DFT results

According to MACE-MPA-0 (machine-learned potential), the neutral N vacancy (site 4 of 4) in HfZr5N6 [P2/m, no. 10] (24-site supercell, all Δμ = 0 relative to the elemental phases) has an E_form of 2.99 eV. According to GGA-PBE, the neutral N vacancy (site 3 of 8) in In3GaN4 [Pm, no. 6] (32-site supercell, all Δμ = 0 relative to the elemental phases) has an E_form of 1.98 eV. According to GGA-PBEsol, a neutral Si antisite on the Ge site (site 5 of 5) in SiGe [Imm2, no. 44] (30-atom simulation cell, Si-rich chemical potentials) has an E_form of 0.04 eV. At the GGA-PBE level, a neutral Mg antisite on the Zn site (site 3 of 3) in Mg2Zn3S5 [Cm, no. 8] (30-site supercell, all Δμ = 0 relative to the elemental phases) (remark: doubtful: it includes the strain energy of another functional's geometry) shows an E_form of -1.17 eV. At the DFT-LDA level, the neutral S vacancy (next to 3 V) in WVS4 [P-6m2, no. 187] (24-site supercell, all Δμ = 0 relative to the elemental phases) (remark: doubtful: it includes the strain energy of another functional's geometry) shows an E_form of 1.90 eV. According to GGA-PBE, a neutral O vacancy in Na3SbO3 [I-43m] (28-atom cell, from the pure elements) (remark: doubtful: it includes the strain energy of another functional's geometry) has an E_form of 4.18 eV. According to SevenNet-0 (machine-learned potential), a neutral Al antisite on the Cu site in CoCuAl2 [P4/mmm, no. 123] (32-site supercell, all Δμ = 0 relative to the elemental phases) has an E_form of 0.51 eV. According to GGA-PBE, the neutral N vacancy (site 3 of 3) in Sc3InN4 [Pmmm, no. 47] (32-site supercell, all Δμ = 0 relative to the elemental phases) has an E_form of 2.14 eV. According to GGA-PBE, the neutral S vacancy in Cd3SSe2 [P-3m1, no. 164] (24-site supercell, all Δμ = 0 relative to the elemental phases) (remark: doubtful: it includes the strain energy of another functional's geometry) has an E_form of 1.81 eV. According to GGA-PBEsol, the neutral O vacancy (next to 2 Co, 1 Cu and 1 Ti) in CuCoTiO4 [Imma, no. 74] (28-site supercell, all Δμ = 0 relative to the elemental phases) has an E_form of 3.72 eV. At the SCAN level, a neutral single vacancy (site 1 of 2) in dhcp aluminium [P6_3/mmc, no. 194] (36-site supercell, all Δμ = 0 relative to the elemental phases) (remark: doubtful: it includes the strain energy of another functional's geometry) shows an E_form of 0.77 eV. According to GGA-PBEsol, the neutral Al vacancy (6-fold site) in θ-aluminum(III) oxide (30-atom simulation cell, O-rich chemical potentials) has an E_form of 5.08 eV. At the GGA-PBE level, a neutral C interstitial in Nb2MoN3 [Cmcm] (36-atom cell, from the pure elements) (remark: doubtful: it includes the strain energy of another functional's geometry) shows an E_form of 4.62 eV. At the r²SCAN level, the neutral In vacancy in luzonite-type InGa3As4 (32-site supercell, all Δμ = 0 relative to the elemental phases) shows an E_form of 3.62 eV. At the GGA-PBEsol level, the neutral O vacancy (site 4 of 4) in HfZrO4 (hafnium zirconate) [Pc, no. 7] (24-site supercell, all Δμ = 0 relative to the elemental phases) shows an E_form of 6.18 eV. At the SevenNet-l3i5 (machine-learned potential) level, the neutral Nb vacancy in HfNbO4 [P-4m2, no. 115] (24-site supercell, all Δμ = 0 relative to the elemental phases) shows an E_form of 2.58 eV.